At the rev-vdW-DF2//r2SCAN+rVV10 level, the reaction Si-H* + MoCl5 → Si-MoCl4* + HCl on Si0.5Ge0.5(100)-(2×1), with one H on each dimer atom (1.22 nm² cell) (remark: not checked against measurements; one random arrangement of the alloy) shows a reaction energy from the separated reactants to the adsorbed products of -0.52 eV, a reaction energy from the separated reactants to the separated products of -0.36 eV and a product desorption energy of 0.16 eV.
At the HSE06-D3(BJ)//r2SCAN+rVV10 level, the reaction O-[C4H12NSi]* + MoO2Cl2 → O-MoO2Cl* + [C4H12NSi]Cl at a full inhibitor layer of bis(dimethylamino)dimethylsilane (bound by SiMe2(NMe2)2 + H* → SiC4H12N* + C2H7N; 2.0 per nm²), less one molecule per cell, on amorphous MoO3 with 4.1 OH/nm² (model of the native oxide on Mo) (lateral cell area: 1.46 nm²) (remark: not checked against measurements; one patch of a glass that a learned potential made) shows a ΔE_TS (vs. separated reactants) of 0.79 eV, an activation energy from the adsorbed state of 1.63 eV, a reaction energy from the separated reactants to the adsorbed products of -0.05 eV and a reaction energy from the separated reactants to the separated products of 0.82 eV.
At the rev-vdW-DF2//r2SCAN+rVV10 level, the reaction MoCl5 → MoCl4* + Cl* at a full inhibitor layer of 1,3-diisopropylimidazol-2-ylidene (bound by IiPr → C9H15N2* + ½ H2; 1.7 per nm²) on clean TiN(100) surface (lateral cell area: 1.78 nm²) (remark: not checked against measurements; its electronic state is in doubt) shows a reaction energy from the separated reactants to the adsorbed products of -2.59 eV.
According to r2SCAN+rVV10, the reaction PH2(tBu) → PH(tBu)* + H* (PH2(tBu) = (tert-butyl)phosphine) on clean germanium (100) surface with p(2×2) ordering of buckled dimers (lateral cell area: 1.28 nm²) has a d_TS(P–Ge) of the bond formed in the reaction of 2.34 Å, a d_TS(H–Ge) of the bond formed in the reaction of 1.93 Å, a P–H separation at the saddle point for the bond that breaks of 1.66 Å, a lower bound for the imaginary normal-mode frequency of the first-order saddle point of 773 cm-1 and a zero-point energy correction to the transition-state energy relative to the separated reactants of -0.06 eV.
According to r2SCAN+rVV10, bis(cyclopentadienyl)dihydridomolybdenum adsorbed on amorphous HfO2 surface with an OH density of 6.7 nm⁻² (lateral cell area: 1.19 nm²) (remark: not checked against measurements; one patch of a glass that a learned potential made) has a non-dissociative adsorption energy (negative if bound) of -1.35 eV.
At the r2SCAN+rVV10 level, the reaction Ru(EtCp)2 → C14H17Ru* + H* (by C-H scission; Ru(EtCp)2 = bis(ethylcyclopentadienyl)ruthenium) at a full inhibitor layer of (tert-butyl)(dimethylamino)dimethylsilane (bound by SiMe2(tBu)(NMe2) → SiC8H20N* + ½ H2; 1.9 per nm²), less one molecule per cell, on bare Ru(0001) (1.57 nm² cell) (remark: an unconfirmed saddle; the inhibitors move aside, over an unknown barrier) shows a C–H distance between the reacting atoms in the transition state of 1.56 Å, a H–Ru distance between the reacting atoms in the transition state of 1.78 Å and a C–Ru distance between the reacting atoms in the transition state of 2.09 Å.
According to transition-state theory on rev-vdW-DF2//r2SCAN+rVV10, the reaction [C4H10O3Si]H* + MoCl5 → [C4H10O3Si]MoCl4* + HCl at a full inhibitor layer of butyltrihydroxysilane (bound by Si(nBu)(OH)3 + NH2* → SiC4H11O3* + NH3; 3.4 per nm²) on a-Si3N4 with 4.3 NH2/nm² and 4.3 NH/nm² (1.16 nm² slab cell, gas phase at 10 Pa) (remark: not checked against measurements; from a constrained structure, not a true saddle; its edge-sharing tetrahedra may be unusually reactive; its electronic state is in doubt; one patch of a glass that a learned potential made; the slab has a lower form; with estimated vibrations) has an Arrhenius activation energy at 400 °C, relative to the adsorbed state of 0.92 eV and a log10 of the rate constant from the adsorbed state in s⁻¹ at 400 °C of 3.8.
At the ωB97M-V//r2SCAN+rVV10 level, the reaction O-H* + Cu(hfac)2 → O-Cu(hfac)* + Hhfac (Cu(hfac)2 = bis(hexafluoroacetylacetonato)copper) on amorphous SiO2 with 4.1 OH per nm² (2.90 nm² cell) (remark: not checked against measurements; one patch of a glass that a learned potential made; the slab has a lower form) shows a reaction energy from the separated reactants to the adsorbed products of -0.43 eV, a reaction energy from the separated reactants to the separated products of 0.15 eV and a product desorption energy of 0.58 eV.
At the transition-state theory on rev-vdW-DF2//r2SCAN+rVV10 level, the reaction CoCp(CO)2 → Co(C5H5)(CO)* + CO* (CoCp(CO)2 = dicarbonyl(cyclopentadienyl)cobalt) at a full inhibitor layer of acetylacetone (enol) (bound by Hacac → C5H7O2* + ½ H2; 2.7 per nm²), less one molecule per cell, on clean cobalt (0001) surface (1.47 nm² slab cell, gas phase at 10 Pa) (remark: not checked against measurements; a structure isn't fully relaxed; from a constrained structure, not a true saddle; the product can fall back, so it assumes a further step that takes 1 s; with estimated vibrations) shows a log₁₀ of the net reaction rate per surface site (s⁻¹) at 150 °C, side reactions ignored of -3.4, a log₁₀ of the net reaction rate per surface site (s⁻¹) at 250 °C, side reactions ignored of -2.7 and a log₁₀ of the net reaction rate per surface site (s⁻¹) at 350 °C, side reactions ignored of -2.2.
At the transition-state theory on r2SCAN+rVV10 level, MoCl5 adsorbed on a full inhibitor layer of (dimethylamino)trimethylsilane (bound by SiMe3(NMe2) → SiC5H14N* + ½ H2; 2.0 per nm²) on clean copper (100) surface (1.01 nm² slab cell, gas phase at 10 Pa) (remark: not checked against measurements; the adsorbed precursor is ionized, so this holds only at about one per cell; with estimated vibrations) shows a log10(equilibrium coverage) of the molecularly adsorbed species at 400 °C, as a fraction of sites and with reactions neglected of 0.0.
At the r2SCAN+rVV10 level, the reaction C7H18NSi* + H2O → SiMe3(NEt2) + OH* at a full inhibitor layer of (diethylamino)trimethylsilane (bound by SiMe3(NEt2) → SiC7H18N* + ½ H2; 2.0 per nm²) on bare W(110) (1.48 nm² cell) shows a zero-point energy correction to the transition-state energy relative to the separated reactants of 0.07 eV.
At the transition-state theory on rev-vdW-DF2//r2SCAN+rVV10 level, H2 adsorbed on Si(100)-(2×1), with one H on each dimer atom, carrying the product of Mo(PhEt)2 → Mo(PhEt)* + PhEt (with further changes of bonds) (1.18 nm² slab cell, gas phase at 10 Pa) (remark: not checked against measurements; the precursor's own reaction is doubtful) shows a log10(equilibrium coverage) of the molecularly adsorbed species at 250 °C, as a fraction of sites and with reactions neglected of -8.3.
At the transition-state theory on r2SCAN+rVV10 level, the reaction Ta(NMe2)5 → Ta(NMe2)4* + NMe2* (Ta(NMe2)5 = pentakis(dimethylamido)tantalum) at a full inhibitor layer of acetic acid (bound by AcOH → C2H3O2* + ½ H2; 5.2 per nm²) on bare cubic-phase TaN(100) with a distortion (1.54 nm² slab cell, gas phase at 10 Pa) (remark: not checked against measurements; from a constrained structure, not a true saddle; its electronic state is in doubt; the ideal slab's distortion is peculiar to this cell; with estimated vibrations) shows a log₁₀ of the Arrhenius prefactor for the surface reaction starting from the adsorbed state, in s⁻¹, at 250 °C of 10.2 and a log10 of the rate constant from the adsorbed state in s⁻¹ at 250 °C of -31.0.
At the r2SCAN+rVV10 level, the reaction O-[C3H9Si]* + MoO2(acac)2 → O-MoO(acac)2(O[C3H9Si])* (MoO2(acac)2 = bis(acetylacetonato)dioxomolybdenum) at a full inhibitor layer of (dimethylamino)trimethylsilane (bound by SiMe3(NMe2) + H* → SiC3H9* + C2H7N; 2.7 per nm²), less one molecule per cell, on amorphous Al2O3 surface with an OH density of 7.2 nm⁻² (lateral cell area: 1.11 nm²) (remark: not checked against measurements; one patch of a glass that a learned potential made; the slab has a lower form) shows a reaction energy from the separated reactants to the adsorbed products of -1.12 eV.
At the transition-state theory on rev-vdW-DF2//r2SCAN+rVV10 level, the reaction O-H* + Hf(NMe2)4 → O-Hf(NMe2)3* + HNMe2 (Hf(NMe2)4 = tetrakis(dimethylamido)hafnium) at a full inhibitor layer of ethanol (bound by EtOH + OH* → C2H5O* + H2O; 5.7 per nm²), less one molecule per cell, on wurtzite CoO(0001) with 5.7 bridging OH per nm² (a model of cobalt's native oxide) (1.40 nm² cell, gas at 10 Pa) (remark: not checked against measurements; this method nearly closes the oxide's gap; with estimated vibrations) shows a log₁₀ of the net reaction rate per surface site (s⁻¹) at 150 °C, side reactions ignored of -20.2, a log₁₀ of the net reaction rate per surface site (s⁻¹) at 250 °C, side reactions ignored of -17.4 and a log₁₀ of the net reaction rate per surface site (s⁻¹) at 350 °C, side reactions ignored of -15.4.
At the optB88-vdW//r2SCAN+rVV10 level, the reaction HfCpCl3 → Hf(C5H5)Cl2* + Cl* (HfCpCl3 = trichloro(cyclopentadienyl)hafnium) on amorphous RuO2 film on Ru(0001) bearing 3.8 OH/nm² (model of the native oxide on Ru) (lateral cell area: 1.57 nm²) (remark: not checked against measurements; its electronic state is in doubt; one patch of a glass that a learned potential made) shows a reaction energy to the adsorbed products relative to the separated reactants (annealed surface) of -2.14 eV.
At the ωB97M-V//r2SCAN+rVV10 level, HfCl4 adsorbed on a full inhibitor layer of butanethiol (bound by BuSH + OH* → C4H9S* + H2O; 5.8 per nm²), less one molecule per cell, on hydroxylated h-La2O3(0001) with 10.0 OH nm⁻² (lateral cell area: 1.20 nm²) (remark: not checked against measurements; the slab has a lower form; the surface has many forms, and lower ones may exist) shows a non-dissociative adsorption energy (negative if bound) of -0.65 eV.
According to transition-state theory on HSE06-D3(BJ)//r2SCAN+rVV10, the reaction Co(C5H5)* + H2 → CoH* + CpH on Cu2O(100) with 5.6 bridging OH per nm² (a model of copper's native oxide), carrying the product of O-H* + CoCp2 → O-Co(C5H5)* + CpH (1.43 nm² slab cell, gas phase at 10 Pa) (remark: not checked against measurements; a bond of the adsorbed molecule is much longer than in the gas; a spin crossing wasn't calculated; the precursor's own reaction is doubtful) has an Arrhenius activation energy at 250 °C, relative to the adsorbed state of 0.79 eV and a log10 of the rate constant from the adsorbed state in s⁻¹ at 250 °C of 5.1.
According to transition-state theory on rev-vdW-DF2//r2SCAN+rVV10 (no better than guessing on published processes), the initial uptake of bis(ethylcyclopentadienyl)ruthenium with no inhibitor on bare NiSi(010), in the setting Pnma, whose b is the shortest axis versus methylated amorphous SiO2 (a model of SiOCH), with 2.8 Si-CH3 and 1.4 OH per nm² (at 10 Pa precursor) (remark: this method missed its lab check on sticking probabilities; first steps on ideal surfaces, not a film's selectivity; one patch of a glass that a learned potential made; the slab has a lower form; the slab may have a lower form; this approach missed its lab check on selectivity; uptake on NiSi(010) may be too high; uptake on SiOCH may be too high) has a log₁₀ of the uptake selectivity ratio, NiSi(010) over SiOCH, at 250 °C of 17.8 and a log₁₀ of the uptake selectivity ratio, NiSi(010) over SiOCH, at 350 °C of 15.0.